{"compound": "Hf3O", "space_group": "R-3c, no. 167", "method": "r2SCAN+SOC", "density of states within about 0.2 eV of the Fermi level [states/eV per atom]": 0.284}
{"compound": "HfNb2N", "space_group": "P4/nmm, no. 129", "method": "r2SCAN+SOC", "remark": "doubtful: the average over energy may be far from the value at the Fermi level itself, and can even change the other way", "density of states within about 0.2 eV of the Fermi level [states/eV per atom]": 0.758}
{"compound": "BaCaAu2Ag2", "space_group": "P-3m1, no. 164", "system": "P = 4 GPa", "method": "PBEsol", "density of states within about 0.2 eV of the Fermi level [states/eV per atom]": 0.305}
{"compound": "In2Te", "space_group": "R-3m", "method": "SOGGA", "density of states within about 0.2 eV of the Fermi level [states/eV per atom]": 0.359}